Computed values

Compound & System & Theory & Remark & Energy (enthalpy) relative to AbA BcB stacking [meV per unit cell] & Interlayer spacing between the facing atomic planes [Å] \\
\hline
MoSSe bilayer at 50% of the way from AbA BcB to AbA CaC stacking, upper layer Se-Mo-S and lower layer S-Mo-Se (bottom to top) & at 1 GPa vertical pressure, sites listed from the bottom up, capitals for anions & r2SCAN+rVV10 & not checked against measurements & 18.86 & 3.280 \\